Formula  System  Theory  Remark  ⁶⁷Zn NMR quadrupolar coupling parameter C_Q [MHz]  Electric field gradient asymmetry parameter
low-density a-InGaZnO₄ model with ρ = 4.75 g·cm⁻³  Zn atom (bonded to 4 O; 2.94 Å from the defect) at an O vacancy holding one H (charge -1; as H on metal; the missing O was bonded to 1 In and 2 Ga; nearest metals Ga at 1.6 Å, Ga at 1.8 Å, In at 2.3 Å, Zn at 3.2 Å and Zn at 3.2 Å)  r²SCAN  such values missed their lab check; a learned potential made the glass; metals trap two of the electrons, and in HSE06 such forms are almost never as stable as charge +1; the sign means little, as η is near 1  -26.8  1